{"formula": "TiW7", "sg": "Im-3m, No. 229", "case": "Mg_Ti center, site fraction 1/4", "xc": "GGA-PBEsol", "electronic DOS in a window of about ±0.4 eV centered on the Fermi energy [states/eV per atom]": 0.569}
{"formula": "Ba4Mn3NiAs4N2", "sg": "P1, No. 1", "xc": "r²SCAN", "remark": "doubtful", "electronic DOS in a window of about ±0.4 eV centered on the Fermi energy [states/eV per atom]": 0.306, "spin polarisation of the electronic states near the Fermi level [%]": 93.30, "largest local spin magnetic moment μ_spin [μ_B]": 3.599}
{"formula": "Ba2Au", "sg": "P-3m1, No. 164", "case": "Ni_Au center, site fraction 1/9", "xc": "HSE", "electronic DOS in a window of about ±0.4 eV centered on the Fermi energy [states/eV per atom]": 0.706}
{"formula": "MgAu6Ag", "sg": "P-6m2, No. 187", "case": "Li_Au center (site 2 of 2), site fraction 1/18", "xc": "r²SCAN", "electronic DOS in a window of about ±0.4 eV centered on the Fermi energy [states/eV per atom]": 0.276}
{"formula": "In5N2As2Sb", "sg": "Cm, No. 8", "case": "V_In× center (site 1 of 5), supercell of 30 atoms", "xc": "DFT-LDA", "electronic DOS in a window of about ±0.4 eV centered on the Fermi energy [states/eV per atom]": 0.284}
{"formula": "ScCoCuSn", "sg": "F-43m, No. 216", "case": "Co_Sc× center, supercell of 32 atoms", "xc": "AM05", "electronic DOS in a window of about ±0.4 eV centered on the Fermi energy [states/eV per atom]": 0.720, "spin polarisation of the electronic states near the Fermi level [%]": -6.28, "total magnetization of the cell [μ_B]": 1.547, "largest local spin magnetic moment μ_spin [μ_B]": 1.137}
{"formula": "CrCo3", "sg": "P4/mmm", "case": "Zn substituting for Co (next to 8 Co and 4 Cr), 1 in 24", "xc": "r²SCAN", "remark": "doubtful", "electronic DOS in a window of about ±0.4 eV centered on the Fermi energy [states/eV per atom]": 0.861, "spin polarisation of the electronic states near the Fermi level [%]": -38.18, "total magnetization of the cell [μ_B]": 37.83, "largest local spin magnetic moment μ_spin [μ_B]": 2.549}
{"formula": "TaB", "sg": "Cmcm", "case": "Zr substituting for Ta, 1 in 14", "xc": "optB88-vdW", "electronic DOS in a window of about ±0.4 eV centered on the Fermi energy [states/eV per atom]": 0.199}